Computed values

According to HSE06, LiThFeH5 in P-4m2 has a computed band gap of 1.0 eV.